orthorhombic LuPdGa2 [#63], r2SCAN-relaxed structure, a < c < b / PBEsol + Boltzmann transport with a constant relaxation time (remark: the same calculation in r2SCAN missed its lab check on Hall coefficients for a constant mean free path) / normal Hall coefficient at 295 K (low field along a, negative for n-type conduction): 2.31 ×10⁻¹⁰ m³/C / low-field Hall coefficient R_0 for H ∥ b at T = 295 K: 5.90 ×10⁻¹⁰ m³/C / R_H (ordinary, B → 0, B ∥ c, T = 295 K, negative if electron-like): 4.04 ×10⁻¹⁰ m³/C / orientation-averaged normal Hall coefficient at 295 K (low field, negative for n-type conduction): 4.08 ×10⁻¹⁰ m³/C
tetragonal ScNiC2 [#129], structure optimized with r2SCAN / HSE06 + Boltzmann transport with a constant mean free path (remark: the same calculation in r2SCAN missed its lab check; the mean Hall coefficient's sign depends on the scattering that is assumed) / normal Hall coefficient at 295 K (low field along a, negative for n-type conduction): 0.919 ×10⁻¹⁰ m³/C / R_H (ordinary, B → 0, B ∥ c, T = 295 K, negative if electron-like): 1.07 ×10⁻¹⁰ m³/C / orientation-averaged normal Hall coefficient at 295 K (low field, negative for n-type conduction): 0.969 ×10⁻¹⁰ m³/C
LuAuGe [P63mc], r2SCAN structure / LAK + Boltzmann transport with a constant mean free path (remark: the same calculation in r2SCAN missed its lab check; the mean Hall coefficient's sign depends on the scattering that is assumed) / normal Hall coefficient at 295 K (low field along a, negative for n-type conduction): -82.5 ×10⁻¹⁰ m³/C / R_H (ordinary, B → 0, B ∥ c, T = 295 K, negative if electron-like): -1.27 ×10⁻¹⁰ m³/C / orientation-averaged normal Hall coefficient at 295 K (low field, negative for n-type conduction): -55.5 ×10⁻¹⁰ m³/C
hexagonal LaPtIn [#189], structure optimized with r2SCAN / LAK + Boltzmann transport with a constant mean free path (remark: the same calculation in r2SCAN missed its lab check) / normal Hall coefficient at 295 K (low field along a, negative for n-type conduction): 0.815 ×10⁻¹⁰ m³/C / R_H (ordinary, B → 0, B ∥ c, T = 295 K, negative if electron-like): 7.10 ×10⁻¹⁰ m³/C / orientation-averaged normal Hall coefficient at 295 K (low field, negative for n-type conduction): 2.91 ×10⁻¹⁰ m³/C
Li2AuGe [F-43m], r2SCAN structure / LAK + Boltzmann transport with a constant relaxation time (remark: the same calculation in r2SCAN missed its lab check on Hall coefficients for a constant mean free path) / normal Hall coefficient at 295 K (low field, negative for n-type conduction): 1.91 ×10⁻¹⁰ m³/C
rhombohedral trinickel carbide [#167], structure optimized with r2SCAN / LAK + Boltzmann transport with a constant relaxation time (remark: the same calculation in r2SCAN missed its lab check on Hall coefficients for a constant mean free path) / normal Hall coefficient at 295 K (low field along a, negative for n-type conduction): -0.851 ×10⁻¹⁰ m³/C / R_H (ordinary, B → 0, B ∥ c, T = 295 K, negative if electron-like): 1.83 ×10⁻¹⁰ m³/C / orientation-averaged normal Hall coefficient at 295 K (low field, negative for n-type conduction): 0.042 ×10⁻¹⁰ m³/C
hexagonal titanium monosulphide [#187] / RPBE + Boltzmann transport with electron-phonon scattering (remark: the same calculation in r2SCAN missed its lab check on Hall coefficients for a constant mean free path) / normal Hall coefficient at 295 K (low field along a, negative for n-type conduction): 84.2 ×10⁻¹⁰ m³/C / R_H (ordinary, B → 0, B ∥ c, T = 295 K, negative if electron-like): 51.9 ×10⁻¹⁰ m³/C / orientation-averaged normal Hall coefficient at 295 K (low field, negative for n-type conduction): 73.4 ×10⁻¹⁰ m³/C / Hall mobility μ_H limited by electron-phonon scattering (T = 295 K, from orientationally averaged quantities): 230 cm² V⁻¹ s⁻¹
tetragonal LaIr4B4 [#86], structure optimized with r2SCAN / r2SCAN + SOC + Boltzmann transport with a constant mean free path (remark: the same calculation in r2SCAN missed its lab check; so anisotropic that a polycrystal's value can lie far from the mean) / normal Hall coefficient at 295 K (low field along a, negative for n-type conduction): 6.44 ×10⁻¹⁰ m³/C / R_H (ordinary, B → 0, B ∥ c, T = 295 K, negative if electron-like): -30.4 ×10⁻¹⁰ m³/C / orientation-averaged normal Hall coefficient at 295 K (low field, negative for n-type conduction): -5.83 ×10⁻¹⁰ m³/C
D019 WIr3, structure optimized with r2SCAN / PBEsol + Boltzmann transport with a constant relaxation time (remark: the same calculation in r2SCAN missed its lab check on Hall coefficients for a constant mean free path; a component's sign depends on the scattering that is assumed) / normal Hall coefficient at 295 K (low field along a, negative for n-type conduction): 1.41 ×10⁻¹⁰ m³/C / R_H (ordinary, B → 0, B ∥ c, T = 295 K, negative if electron-like): 5.06 ×10⁻¹⁰ m³/C / orientation-averaged normal Hall coefficient at 295 K (low field, negative for n-type conduction): 2.63 ×10⁻¹⁰ m³/C
orthorhombic IrIn2 [#70], structure optimized with r2SCAN, axes chosen so that c > b > a / LAK + Boltzmann transport with a constant relaxation time (remark: the same calculation in r2SCAN missed its lab check on Hall coefficients for a constant mean free path) / normal Hall coefficient at 295 K (low field along a, negative for n-type conduction): -1.39 ×10⁻¹⁰ m³/C / low-field Hall coefficient R_0 for H ∥ b at T = 295 K: 3.55 ×10⁻¹⁰ m³/C / R_H (ordinary, B → 0, B ∥ c, T = 295 K, negative if electron-like): 1.35 ×10⁻¹⁰ m³/C / orientation-averaged normal Hall coefficient at 295 K (low field, negative for n-type conduction): 1.17 ×10⁻¹⁰ m³/C
tetragonal CaNiGe [#129], structure optimized with r2SCAN / PBEsol + Boltzmann transport with a constant relaxation time (remark: the same calculation in r2SCAN missed its lab check on Hall coefficients for a constant mean free path; so anisotropic that a polycrystal's value can lie far from the mean) / normal Hall coefficient at 295 K (low field along a, negative for n-type conduction): 2.07 ×10⁻¹⁰ m³/C / R_H (ordinary, B → 0, B ∥ c, T = 295 K, negative if electron-like): 2.04 ×10⁻¹⁰ m³/C / orientation-averaged normal Hall coefficient at 295 K (low field, negative for n-type conduction): 2.06 ×10⁻¹⁰ m³/C
epsilon-zirconium(II) hydride, structure optimized with r2SCAN / PBEsol + Boltzmann transport with a constant mean free path (remark: the same calculation in r2SCAN missed its lab check) / normal Hall coefficient at 295 K (low field along a, negative for n-type conduction): -1.47 ×10⁻¹⁰ m³/C / R_H (ordinary, B → 0, B ∥ c, T = 295 K, negative if electron-like): -8.51 ×10⁻¹⁰ m³/C / orientation-averaged normal Hall coefficient at 295 K (low field, negative for n-type conduction): -3.81 ×10⁻¹⁰ m³/C
MnP-type palladium monosilicide [#62], geometry optimized at the r²SCAN level, axis convention b < a < c / r2SCAN + SOC + Boltzmann transport with a constant relaxation time (remark: the same calculation in r2SCAN missed its lab check on Hall coefficients for a constant mean free path) / normal Hall coefficient at 295 K (low field along a, negative for n-type conduction): 0.609 ×10⁻¹⁰ m³/C / low-field Hall coefficient R_0 for H ∥ b at T = 295 K: -3.00 ×10⁻¹⁰ m³/C / R_H (ordinary, B → 0, B ∥ c, T = 295 K, negative if electron-like): 0.610 ×10⁻¹⁰ m³/C / orientation-averaged normal Hall coefficient at 295 K (low field, negative for n-type conduction): -0.593 ×10⁻¹⁰ m³/C
hcp caesium, structure optimized with r2SCAN / LAK + Boltzmann transport with a constant mean free path (remark: the same calculation in r2SCAN missed its lab check) / normal Hall coefficient at 295 K (low field along a, negative for n-type conduction): -7.43 ×10⁻¹⁰ m³/C / R_H (ordinary, B → 0, B ∥ c, T = 295 K, negative if electron-like): -6.66 ×10⁻¹⁰ m³/C / orientation-averaged normal Hall coefficient at 295 K (low field, negative for n-type conduction): -7.17 ×10⁻¹⁰ m³/C
monoclinic Ca2Pd2In [#15], r2SCAN-optimized geometry with lattice parameters b < c < a / PBEsol + Boltzmann transport with a constant mean free path (remark: the same calculation in r2SCAN missed its lab check; the mean Hall coefficient's sign depends on the scattering that is assumed) / orientation-averaged normal Hall coefficient at 295 K (low field, negative for n-type conduction): -0.609 ×10⁻¹⁰ m³/C
orthorhombic NbNiP2 [#62], geometry optimized at the r²SCAN level, axis convention b < a < c / r2SCAN + SOC + Boltzmann transport with a constant mean free path (remark: the same calculation in r2SCAN missed its lab check) / normal Hall coefficient at 295 K (low field along a, negative for n-type conduction): 8.73 ×10⁻¹⁰ m³/C / low-field Hall coefficient R_0 for H ∥ b at T = 295 K: 2.79 ×10⁻¹⁰ m³/C / R_H (ordinary, B → 0, B ∥ c, T = 295 K, negative if electron-like): 0.439 ×10⁻¹⁰ m³/C / orientation-averaged normal Hall coefficient at 295 K (low field, negative for n-type conduction): 3.99 ×10⁻¹⁰ m³/C
LiIrIn2 [Fm-3m], r2SCAN structure / r2SCAN + SOC + Boltzmann transport with a constant mean free path (remark: the same calculation in r2SCAN missed its lab check) / normal Hall coefficient at 295 K (low field, negative for n-type conduction): 0.758 ×10⁻¹⁰ m³/C
orthorhombic MgNi2P [#62], crystal structure from r²SCAN, lattice constants ordered c < b < a / r2SCAN + Boltzmann transport with a constant relaxation time (remark: this method missed its lab check on Hall coefficients for a constant mean free path; a component's sign depends on the scattering that is assumed; so anisotropic that a polycrystal's value can lie far from the mean) / normal Hall coefficient at 295 K (low field along a, negative for n-type conduction): -2.51 ×10⁻¹⁰ m³/C / low-field Hall coefficient R_0 for H ∥ b at T = 295 K: -1.51 ×10⁻¹⁰ m³/C / R_H (ordinary, B → 0, B ∥ c, T = 295 K, negative if electron-like): -4.10 ×10⁻¹⁰ m³/C / orientation-averaged normal Hall coefficient at 295 K (low field, negative for n-type conduction): -2.71 ×10⁻¹⁰ m³/C
C14 SrMg2 [#194], structure optimized with r2SCAN / PBEsol + Boltzmann transport with a constant relaxation time (remark: the same calculation in r2SCAN missed its lab check on Hall coefficients for a constant mean free path) / normal Hall coefficient at 295 K (low field along a, negative for n-type conduction): 9.68 ×10⁻¹⁰ m³/C / R_H (ordinary, B → 0, B ∥ c, T = 295 K, negative if electron-like): 3.56 ×10⁻¹⁰ m³/C / orientation-averaged normal Hall coefficient at 295 K (low field, negative for n-type conduction): 7.63 ×10⁻¹⁰ m³/C
orthorhombic La2Ni3 [#64], r2SCAN-relaxed structure, a < c < b / LAK + Boltzmann transport with a constant mean free path (remark: the same calculation in r2SCAN missed its lab check; the mean Hall coefficient's sign depends on the scattering that is assumed) / normal Hall coefficient at 295 K (low field along a, negative for n-type conduction): -1.31 ×10⁻¹⁰ m³/C / low-field Hall coefficient R_0 for H ∥ b at T = 295 K: 1.79 ×10⁻¹⁰ m³/C / R_H (ordinary, B → 0, B ∥ c, T = 295 K, negative if electron-like): -3.67 ×10⁻¹⁰ m³/C / orientation-averaged normal Hall coefficient at 295 K (low field, negative for n-type conduction): -1.07 ×10⁻¹⁰ m³/C
cubic Li2CdSn [#225], structure optimized with r2SCAN / HSE06 + Boltzmann transport with a constant relaxation time (remark: the same calculation in r2SCAN missed its lab check on Hall coefficients for a constant mean free path; the lattice has imaginary phonons at 295 K in one or more functionals; the mean Hall coefficient's sign depends on the scattering that is assumed) / normal Hall coefficient at 295 K (low field, negative for n-type conduction): -0.724 ×10⁻¹⁰ m³/C
cubic Ca3Ir4Si4 [#217], structure optimized with r2SCAN / HSE06 + Boltzmann transport with a constant relaxation time (remark: the same calculation in r2SCAN missed its lab check on Hall coefficients for a constant mean free path) / normal Hall coefficient at 295 K (low field, negative for n-type conduction): -19.0 ×10⁻¹⁰ m³/C
hexagonal HfMo2 [#194], structure optimized with r2SCAN / LAK + Boltzmann transport with a constant mean free path (remark: the same calculation in r2SCAN missed its lab check) / normal Hall coefficient at 295 K (low field along a, negative for n-type conduction): -2.51 ×10⁻¹⁰ m³/C / R_H (ordinary, B → 0, B ∥ c, T = 295 K, negative if electron-like): 5.67 ×10⁻¹⁰ m³/C / orientation-averaged normal Hall coefficient at 295 K (low field, negative for n-type conduction): 0.215 ×10⁻¹⁰ m³/C
rhombohedral Y3Pd2 [#148], structure optimized with r2SCAN / r2SCAN + Boltzmann transport with a constant mean free path (remark: this method missed its lab check; a lower, magnetic state may exist; the bands' parts of the mean Hall coefficient nearly cancel, so unequal scattering could change even its sign) / normal Hall coefficient at 295 K (low field along a, negative for n-type conduction): -1.75 ×10⁻¹⁰ m³/C / R_H (ordinary, B → 0, B ∥ c, T = 295 K, negative if electron-like): -0.911 ×10⁻¹⁰ m³/C / orientation-averaged normal Hall coefficient at 295 K (low field, negative for n-type conduction): -1.47 ×10⁻¹⁰ m³/C
Nb5Si3 [I4/mcm], r2SCAN structure / r2SCAN + Boltzmann transport with a constant mean free path (remark: this method missed its lab check) / normal Hall coefficient at 295 K (low field along a, negative for n-type conduction): -4.72 ×10⁻¹⁰ m³/C / R_H (ordinary, B → 0, B ∥ c, T = 295 K, negative if electron-like): -6.00 ×10⁻¹⁰ m³/C / orientation-averaged normal Hall coefficient at 295 K (low field, negative for n-type conduction): -5.15 ×10⁻¹⁰ m³/C
hexagonal LiAuSn [#194], structure optimized with r2SCAN / r2SCAN + SOC + Boltzmann transport with a constant mean free path (remark: the same calculation in r2SCAN missed its lab check) / normal Hall coefficient at 295 K (low field along a, negative for n-type conduction): 0.469 ×10⁻¹⁰ m³/C / R_H (ordinary, B → 0, B ∥ c, T = 295 K, negative if electron-like): 5.24 ×10⁻¹⁰ m³/C / orientation-averaged normal Hall coefficient at 295 K (low field, negative for n-type conduction): 2.06 ×10⁻¹⁰ m³/C
LuRh4B4 [P42/nmc], r2SCAN structure / LAK + Boltzmann transport with a constant mean free path (remark: the same calculation in r2SCAN missed its lab check) / normal Hall coefficient at 295 K (low field along a, negative for n-type conduction): -0.673 ×10⁻¹⁰ m³/C / R_H (ordinary, B → 0, B ∥ c, T = 295 K, negative if electron-like): -2.66 ×10⁻¹⁰ m³/C / orientation-averaged normal Hall coefficient at 295 K (low field, negative for n-type conduction): -1.33 ×10⁻¹⁰ m³/C
tetragonal LaRu2Ge2 [#139], structure optimized with r2SCAN / r2SCAN + Boltzmann transport with a constant relaxation time (remark: this method missed its lab check on Hall coefficients for a constant mean free path; so anisotropic that a polycrystal's value can lie far from the mean) / normal Hall coefficient at 295 K (low field along a, negative for n-type conduction): 3.90 ×10⁻¹⁰ m³/C / R_H (ordinary, B → 0, B ∥ c, T = 295 K, negative if electron-like): 3.63 ×10⁻¹⁰ m³/C / orientation-averaged normal Hall coefficient at 295 K (low field, negative for n-type conduction): 3.81 ×10⁻¹⁰ m³/C
hexagonal Lu5NiPb3 [#193], structure optimized with r2SCAN / LAK + Boltzmann transport with a constant mean free path (remark: the same calculation in r2SCAN missed its lab check) / normal Hall coefficient at 295 K (low field along a, negative for n-type conduction): -6.78 ×10⁻¹⁰ m³/C / R_H (ordinary, B → 0, B ∥ c, T = 295 K, negative if electron-like): -4.22 ×10⁻¹⁰ m³/C / orientation-averaged normal Hall coefficient at 295 K (low field, negative for n-type conduction): -5.92 ×10⁻¹⁰ m³/C
D022 TaGa3, structure optimized with r2SCAN / r2SCAN + Boltzmann transport with a constant relaxation time (remark: this method missed its lab check on Hall coefficients for a constant mean free path; the mean Hall coefficient's sign depends on the scattering that is assumed) / normal Hall coefficient at 295 K (low field along a, negative for n-type conduction): -23.3 ×10⁻¹⁰ m³/C / R_H (ordinary, B → 0, B ∥ c, T = 295 K, negative if electron-like): 36.4 ×10⁻¹⁰ m³/C / orientation-averaged normal Hall coefficient at 295 K (low field, negative for n-type conduction): -3.40 ×10⁻¹⁰ m³/C
orthorhombic Mo2Ni6P3 [#59], r2SCAN-relaxed structure, a < c < b / r2SCAN + Boltzmann transport with a constant mean free path (remark: this method missed its lab check) / normal Hall coefficient at 295 K (low field along a, negative for n-type conduction): 4.69 ×10⁻¹⁰ m³/C / low-field Hall coefficient R_0 for H ∥ b at T = 295 K: 7.78 ×10⁻¹⁰ m³/C / R_H (ordinary, B → 0, B ∥ c, T = 295 K, negative if electron-like): 3.90 ×10⁻¹⁰ m³/C / orientation-averaged normal Hall coefficient at 295 K (low field, negative for n-type conduction): 5.46 ×10⁻¹⁰ m³/C
lacunar spinel GaNb4S8, structure optimized with r2SCAN / PBEsol + Boltzmann transport with a constant relaxation time (remark: the same calculation in r2SCAN missed its lab check on Hall coefficients for a constant mean free path) / normal Hall coefficient at 295 K (low field, negative for n-type conduction): -15.6 ×10⁻¹⁰ m³/C